Simulation summary

Formula & Space group & Case & Method & Remark & Result \\
\hline
monoclinic LaYMo$_{2}$N$_{6}$ & Pm, no. 6 & -2.4% uniaxial strain along [001] & DFT (r2SCAN) & - & lowest q = 0 optical phonon frequency ν$_{opt}$ (minus sign if imaginary) 51.20 cm^-1; average high-frequency dielectric constant 7.235; long-wavelength refractive index n$_{∞}$ averaged over polarisation directions 2.690 \\
orthorhombic WTi$_{3}$Si$_{4}$ & Pmm2, no. 25 & - & vdW-DF3-opt2 & doubtful: it includes the strain energy of another functional's geometry & heat of formation -0.40 eV/atom \\
trigonal Pb$_{2}$Sn$_{2}$CdTe$_{5}$ & P3m1, no. 156 & - & SevenNet-l3i5 (machine-learned potential) & - & incompressibility 34 GPa \\
trigonal Cd$_{5}$HgS$_{4}$Te$_{2}$ & P3m1, no. 156 & - & LAK & doubtful: the gap is so narrow that the bands may be crossed or inverted & calculated minimum direct band gap 0.055 eV \\
trigonal BaLaZn$_{2}$Ga$_{2}$ & P-3m1, no. 164 & - & SevenNet-l3i5 (machine-learned potential) & - & heat of formation -0.49 eV/atom \\
tetragonal CaGeP$_{2}$ & I-42d, no. 122 & - & DFT (PBEsol) & - & heat of formation -0.54 eV/atom \\
trigonal Ta$_{2}$Nb$_{3}$VC$_{3}$ & P3m1, no. 156 & - & PET-OMAD-S (machine-learned potential) & without LO-TO splitting & highest phonon wavenumber at q = 0 (without LO–TO splitting) 659 cm^-1 \\
tetragonal HfSb$_{2}$ & P4/nmm, no. 129 & +2.25% shear strain between [110] and [001] & DFT (r2SCAN) & - & average nearest-neighbor distance ⟨d$_{NN}$⟩ 2.966 angstrom; min. Hf–1NN distance 2.998 angstrom; distance from hafnium to the furthest atom in its first coordination sphere 3.094 angstrom \\
orthorhombic CaHAs & Pnma, no. 62 & - & DFT (r2SCAN) & - & density 3.362 g/cm3; average nearest-neighbor distance ⟨d$_{NN}$⟩ 1.897 angstrom; lattice parameter along the a axis 8.176 angstrom; unit-cell parameter b 4.559 angstrom; lattice parameter c 6.149 angstrom; average distance from the As site to the atoms in its nearest-neighbour shell 1.537 angstrom \\
tetragonal La$_{2}$NbAsO$_{8}$ & I-4m2, no. 119 & - & DFT (PBEsol) & - & transverse acoustic velocity v$_{T}$ in polycrystalline form 2.595 km/s; elastic Debye temperature θ$_{D}$ 348.8 K \\
tetragonal ordered Ba$_{0.25}$Sr$_{0.75}$S & P4/mmm, no. 123 & - & DD-r²SCANH & - & calculated E$_{g}$ 4.13 eV \\
monoclinic ordered AgAlS$_{1.5}$Te$_{0.5}$ & C2, no. 5 & - & DFT (PBEsol) & - & average high-frequency dielectric constant 6.972; long-wavelength refractive index n$_{∞}$ averaged over polarisation directions 2.640 \\
CaHfN2 & I41/amd & - & PET-OMat-S (machine-learned potential) & - & heat of formation -1.55 eV/atom \\
tetragonal Li$_{5}$InF$_{8}$ & I-4m2, no. 119 & - & vdW-DF2 & - & heat of formation -3.13 eV/atom \\
cubic Fr$_{2}$CsCuF$_{6}$ & Fm-3m, no. 225 & - & DFT (PBEsol) & - & maximum local spin moment 1.111 μ_B; VRH Poisson's ratio 0.358; polycrystalline longitudinal elastic wave velocity v$_{l}$ 2.837 km/s; transverse acoustic velocity v$_{T}$ in polycrystalline form 1.333 km/s; elastic Debye temperature θ$_{D}$ 163.3 K \\
orthorhombic Ca$_{3}$Cu$_{2}$O$_{5}$ & Immm, no. 71 & - & AM05 & - & DOS near E$_{F}$ (about ±0.4 eV) 0.192 states/eV per atom \\